Calculated properties

* ZrNi6Si4 in P-6m2: PET-OMat-S (machine-learned potential) G_VRH 77.90 GPa, polycrystalline Young's modulus (Hill) 204.7 GPa, C11 273.4 GPa, C12 139.2 GPa, C13 135.6 GPa, C33 281.9 GPa
* Mo5Ge2Si3 in P4/mmm: PET-OMAD-S (machine-learned potential) G_VRH 43.68 GPa, polycrystalline Young's modulus (Hill) 122.4 GPa, C11 239.4 GPa, C12 187.4 GPa, C13 193.2 GPa, C33 236.7 GPa
* InGa2AlSb4 in R3m: SevenNet-0 (machine-learned potential) G_VRH 14.49 GPa, polycrystalline Young's modulus (Hill) 38.92 GPa, C11 60.64 GPa, C12 31.86 GPa, C13 30.32 GPa, C33 65.16 GPa
* Ta3Al5 in Fmm2: PBEsol G_VRH 60.86 GPa, polycrystalline Young's modulus (Hill) 159.0 GPa, Poisson's ratio (Voigt–Reuss–Hill average) 0.306, vL (polycrystal) 5.051 km s⁻¹, polycrystalline shear wave velocity 2.669 km s⁻¹, elastic Debye temperature θD 349.1 K